First-principles data

| crystal | symmetry | theory | electron effective mass m* [m_e] |
|---|---|---|---|
| rubidium magnesium chromium bromide (RbMgCrBr<sub>6</sub>) | P312 | optPBE-vdW | 6.32 |